- Na2CuGaF6 in C2/m: PBEsol+D3(BJ) lowest zone-center optical phonon frequency (negative if imaginary) -25.54 1/cm, relative permittivity ε$_{r}$ (electronic contribution, averaged over directions) 2.223, zero-frequency electronic refractive index (directional average) 1.491
- InPbS3 in P-31m: rVV10 lowest zone-center optical phonon frequency (negative if imaginary) 29.59 1/cm
- GeSiC$_{2}$ in P$\bar{6}$m2, at a pressure of 1.5 GPa: rev-vdW-DF2 lowest zone-center optical phonon frequency (negative if imaginary) 49.55 1/cm, lattice thermal conductivity (κ$_{xx}$ + κ$_{yy}$ + κ$_{zz}$)/3 at 300 K 47.85 W/m·K, κ$_{L}$ (⊥ c, 300 K) 70.11 W/m·K, c-axis phonon thermal conductivity κ$_{ph}$ at T = 300 K 3.333 W/m·K, average lattice thermal conductivity of the isotopically pure crystal at 300 K 50.56 W/m·K
- YSc5AlN7 in R3m, -3% uniaxial strain along [1-100]: DFT (r2SCAN) lowest zone-center optical phonon frequency (negative if imaginary) 86.26 1/cm
- KAlC$_{2}$O$_{6}$ in R$\bar{3}$: DFT (PBEsol) lowest zone-center optical phonon frequency (negative if imaginary) 125.3 1/cm, relative permittivity ε$_{r}$ (electronic contribution, averaged over directions) 2.605, lattice thermal conductivity (κ$_{xx}$ + κ$_{yy}$ + κ$_{zz}$)/3 at 300 K 4.876 W/m·K, κ$_{L}$ (⊥ c, 300 K) 6.483 W/m·K, c-axis phonon thermal conductivity κ$_{ph}$ at T = 300 K 1.664 W/m·K, average lattice thermal conductivity of the isotopically pure crystal at 300 K 4.901 W/m·K
- KGa2F7 in Cmmm, on the lattice of KSc2F7: DFT (PBEsol) lowest zone-center optical phonon frequency (negative if imaginary) -75.86 1/cm, relative permittivity ε$_{r}$ (electronic contribution, averaged over directions) 2.485, zero-frequency electronic refractive index (directional average) 1.576
- Mg$_{2}$ZnPb$_{3}$Se$_{3}$Te$_{3}$ in Cm, in the unit cell of Mg$_{2}$ZnCd$_{3}$Se$_{3}$Te$_{3}$: hybrid DFT (HSE06) lowest zone-center optical phonon frequency (negative if imaginary) 30.00 1/cm
- KTlPb2Cl6 in R3: DFT (r2SCAN) lowest zone-center optical phonon frequency (negative if imaginary) 38.75 1/cm
- Zn$_{4}$Si in I$\bar{4}$2m: DFT (PBEsol) lowest zone-center optical phonon frequency (negative if imaginary) -52.70 1/cm
- Cs$_{4}$Na$_{2}$Li$_{2}$TeSe$_{3}$ in Fmm2, at a pressure of 6 GPa: PET-OMat-S (machine-learned potential) lowest zone-center optical phonon frequency (negative if imaginary) 52.17 1/cm
- CdZnSeTe in P3m1, -4.5% biaxial (0001) strain at constant perpendicular cell length: DFT (r2SCAN) lowest zone-center optical phonon frequency (negative if imaginary) 13.08 1/cm
- Pd$_{4}$Cu$_{3}$ in R3: DFT (r2SCAN) lowest zone-center optical phonon frequency (negative if imaginary) 104.8 1/cm
- ZnSe in I4/m: DFT (r2SCAN) lowest zone-center optical phonon frequency (negative if imaginary) 43.17 1/cm, relative permittivity ε$_{r}$ (electronic contribution, averaged over directions) 5.421, zero-frequency electronic refractive index (directional average) 2.328 [observed: ZnSe (cubic, F-43m): electronic permittivity 5.9, refractive index 2.6 (single crystal, at 633 nm)]
- Ba2SrAs2 in P-3m1, -1.5% biaxial strain in the (0001) plane: hybrid DFT (HSE06) lowest zone-center optical phonon frequency (negative if imaginary) 69.29 1/cm
- Sc$_{2}$N in P6$_{3}$mc, (11$\bar{2}$0) plane strained biaxially by +1.2%: DFT (r2SCAN) lowest zone-center optical phonon frequency (negative if imaginary) 53.70 1/cm
- NbRhSb in F$\bar{4}$3m: DFT (r2SCAN) lowest zone-center optical phonon frequency (negative if imaginary) 166.6 1/cm, mean linear thermal expansivity at 300 K 8.757 ppm/K, mean Gruneisen parameter ⟨γ⟩ (300 K) 2.105
- Ta3In in P4/mmm, +2.4% biaxial strain in the (100) plane, other dimensions held: rev-vdW-DF2 lowest zone-center optical phonon frequency (negative if imaginary) 98.13 1/cm
- Hf$_{4}$InC$_{2}$Se in P$\bar{6}$m2: DFT (PBEsol) lowest zone-center optical phonon frequency (negative if imaginary) 62.03 1/cm, ρ$_{ph}$(300 K) in the ab plane 11.74 micro-ohm cm, ρ$_{ph}$(300 K) along c 31.38 micro-ohm cm, electron-phonon coupling strength λ 0.127, electron mean free path λ (300 K) 20.51 nm
- CoNbVO$_{6}$ in P1: DFT (PBEsol) lowest zone-center optical phonon frequency (negative if imaginary) 56.00 1/cm
- YPdP in P6$_{3}$/mmc, (0001) plane strained biaxially by +2%: hybrid DFT (HSE06) lowest zone-center optical phonon frequency (negative if imaginary) -41.99 1/cm
- MgZrRhCu in F-43m: DFT-LDA lowest zone-center optical phonon frequency (negative if imaginary) 114.4 1/cm
- low cristobalite (SiO$_{2}$), (100) plane strained biaxially by +2%: DFT (r2SCAN) lowest zone-center optical phonon frequency (negative if imaginary) 36.84 1/cm
- two-layer pseudowollastonite (CaSiO$_{3}$) in C2/c, +2% biaxial (001) strain at constant perpendicular cell length: DFT (PBEsol) lowest zone-center optical phonon frequency (negative if imaginary) 37.03 1/cm, relative permittivity ε$_{r}$ (electronic contribution, averaged over directions) 2.871, zero-frequency electronic refractive index (directional average) 1.694 [observed: unstrained CaSiO3 (pseudowollastonite, C2/c): refractive index 1.611 (at 589 nm)]
- AgBiOTe in P4/nmm, +1.5% shear strain between [001] and [110]: DFT (r2SCAN) (remark: doubtful: the cell may not be fully relaxed) lowest zone-center optical phonon frequency (negative if imaginary) 14.27 1/cm
- Ca$_{2}$YS$_{3}$ in P$\bar{3}$m1: DFT (r2SCAN) lowest zone-center optical phonon frequency (negative if imaginary) 119.8 1/cm
- Rh2IrSb in I4/mmm, on the lattice of Rh2CoSb: DFT (PBEsol) lowest zone-center optical phonon frequency (negative if imaginary) 160.1 1/cm
- LuZr4 in I4/m: hybrid DFT (HSE06) lowest zone-center optical phonon frequency (negative if imaginary) 81.06 1/cm
- MgCdZnS$_{3}$ in R3m: SevenNet-l3i5+D3(BJ) (machine-learned potential) lowest zone-center optical phonon frequency (negative if imaginary) 41.77 1/cm
- CaIn$_{2}$O$_{4}$ in P2$_{1}$/m: r2SCAN+D3(BJ) lowest zone-center optical phonon frequency (negative if imaginary) 90.99 1/cm, relative permittivity ε$_{r}$ (electronic contribution, averaged over directions) 3.794, zero-frequency electronic refractive index (directional average) 1.948
- Nd2AuZnSi2 in P-6m2: SevenNet-0 (machine-learned potential) lowest zone-center optical phonon frequency (negative if imaginary) 54.34 1/cm
- HfZr$_{2}$GeO$_{8}$ in Cmm2, in the unit cell of HfTi$_{2}$GeO$_{8}$: DFT (r2SCAN) lowest zone-center optical phonon frequency (negative if imaginary) -120.7 1/cm, relative permittivity ε$_{r}$ (electronic contribution, averaged over directions) 4.452, zero-frequency electronic refractive index (directional average) 2.110
- Y$_{2}$S$_{2}$BrI in Pmm2, in the unit cell of Sc$_{2}$S$_{2}$BrI: r2SCAN+D3(BJ) lowest zone-center optical phonon frequency (negative if imaginary) 36.43 1/cm